{"compound": "2×1-reconstructed Si(001), otherwise H-terminated", "system": "reaction SiH4(g) → SiH3* + H* (dissociative adsorption) at neighbouring atoms of two dimers in one row (bare Si and bare Si), periodic surface cell, 2.36 nm²", "method": "r²SCAN+rVV10", "remark": "not checked against measurements", "energy of adsorption before reaction, with negative values for bound states [eV]": -0.24, "reaction energy with the separated reactants as the zero of energy, to the product [eV]": -2.48}
{"compound": "attack by HF(aq) on the SiON model cluster Si(NHSiH3)(OSiH3)(OH)-NHSiH3 with rupture of the Si–N bond", "system": "3 added explicit waters, c(etchant) = 1 mol/L, along the associative path", "method": "r²SCAN-D4/SMD//B3LYP-D4", "remark": "this method missed its lab check; the change with temperature is unreliable; ωB97M-V's Si-N barriers are far below those from measured etch rates", "lg(k/s⁻¹) per bond from Eyring theory at 80 °C and c(etchant) = 1 mol/L": 4.2}
{"compound": "HfZrO4 (HZO)", "space_group": "Pc", "system": "W atom occupying a Hf lattice site, polar orthorhombic phase, Hf and Zr in alternate (001) planes, charge +2, atom: O with 1 W at 1.84 Å, 1 Hf at 2.32 Å and 1 Zr at 2.39 Å, 1.8 Å from the defect", "method": "PBEsol ΔSCF on r²SCAN geometries", "remark": "such values missed their lab check", "O 1s core-level shift relative to the same site in the perfect crystal [eV]": 1.19, "O 1s XPS chemical shift vs. the mean of all oxygen sites in the defect-free crystal [eV]": 0.96}
{"compound": "isolated neutral Ag–Re atom pair", "system": "lowest-energy spin-unrestricted solution found", "method": "scalar-relativistic ωB97M-V", "remark": "unlike r2SCAN's", "2M_S at R = 0.5 Å": 0.00, "2M_S at R = 1.4 Å": 2, "2M_S at R = 1.8 Å": 4, "2M_S at R = 2.2 Å": 4, "2M_S at R = 2.4 Å": 4}
{"compound": "non-crystalline In–Ga–Zn oxide with [In]:[Ga]:[Zn] = 5:1:3", "system": "In atom (neighbours O at 2.05, 2.12 and 2.16 Å; H at 1.71 and 2.39 Å; nearest metal Zn at 2.99 Å; 1.71 Å from the defect) at an O vacancy holding two H (charge 0; as two H on metals; the missing O was bonded to 3 In and 1 Ga; nearest metals Ga at 1.9 Å, In at 2.3 Å, In at 2.3 Å, In at 2.4 Å and In at 3.5 Å)", "method": "LAK on r²SCAN geometries", "remark": "such values missed their lab check, which had only other elements; a learned potential made the glass", "¹¹⁵In C_Q [MHz]": -437, "ηQ": 0.65}
{"compound": "the gas-phase dissociative ionization e⁻ + NiPr → (CH3)2CN⁺ (rearranged) + H + 2 e⁻", "system": "parent molecule: isopropylnitrene", "method": "CCSD(T)//ωB97X-D3(BJ)", "remark": "not checked against measurements", "thermodynamic threshold (T = 0 K) [eV]": 7.39}
{"compound": "MoO2Cl2 adsorbed on bare Si0.5Ge0.5(100), with buckled dimers (p(2×2))", "system": "coverage 0.82 per nm², intact", "method": "HSE06-D3//r²SCAN+rVV10", "remark": "the same calculation in r2SCAN+rVV10 missed its lab check; one random arrangement of the alloy; at best metastable, as a reacted form is lower in r2SCAN+rVV10", "adsorption energy, negative when adsorption is favourable [eV]": -2.36}
{"compound": "SiH(NMe2)3 adsorbed on bare bixbyite Y2O3(111)", "system": "intact molecule, surface coverage 0.52 nm^-2", "method": "r²SCAN+rVV10", "remark": "at best metastable, as a reacted form is lower in r2SCAN+rVV10", "shortest N(adsorbate)-Y(surface) bond length [Å]": 2.77, "largest change in Si-N bond length on adsorption [Å]": 0.045, "largest change in C-N bond length on adsorption [Å]": 0.039}
{"compound": "(0001)-oriented α-quartz (SiO2) with 9.7 × 10¹⁴ geminal surface hydroxyls per cm²", "system": "etch step (*O)2SiF2 + HCl(g) + H2O(g) → (*O)SiClF2 + *OH + H2O(g) (HCl breaking the Si-O back bond, with H2O as the proton's relay), supercell cross-section 1.44 nm²", "method": "HSE06-D3(BJ)//r²SCAN+rVV10 with a ωB97M-V cluster correction", "remark": "not checked against measurements; a better way to the gas may need less", "E_des of the gaseous product [eV]": 0.57}
{"compound": "a-InGaO (In:Ga = 2:1)", "system": "O atom (bonded to 2 In and 1 Ga; 3.59 Å from the defect) at interstitial H (charge -1; as H on metal; nearest metals In at 1.9 Å, In at 1.9 Å, Ga at 2.5 Å, Ga at 2.6 Å and In at 3.2 Å)", "method": "LAK on r²SCAN geometries", "remark": "such values missed their lab check; a learned potential made the glass; usually not the lowest form at this charge; includes a lasting rearrangement of the glass", "C_Q(¹⁷O) [MHz]": 4.06}
{"compound": "Al4Ca", "space_group": "I4/mmm", "system": "single-crystalline, (101) top surface, in-plane current with I ⟂ [010], specularity parameter p = 0 at all surfaces", "method": "r²SCAN + a Boltzmann size-effect model", "remark": "not checked against measurements; its bulk resistivity comes from a calculation that missed its lab check", "295 K resistivity of a square nanowire, 5 nm × 5 nm cross-section [μΩ-cm]": 132, "295 K resistivity of a square nanowire, 10 nm × 10 nm cross-section [μΩ-cm]": 87.5, "295 K resistivity of a square nanowire, 20 nm × 20 nm cross-section [μΩ-cm]": 64.9}
{"compound": "gaseous IrCp(SMe2)", "system": "name: (cyclopentadienyl)(dimethyl sulfide)iridium", "method": "ωB97M-V//ωB97X-D3(BJ)", "remark": "not checked against measurements; a ground state's spin is unsure", "IP_vert [eV]": 6.20, "AIE [eV]": 5.77, "vertical electron affinity [eV]": -0.01, "adiabatic electron affinity (AEA) [eV]": 0.63}